First-principles data

[DFT-PBEsol] (010) MoRu3Ni2 surface (space group Amm2), 6.7 Å thick film: surface energy = 3.16 J/m2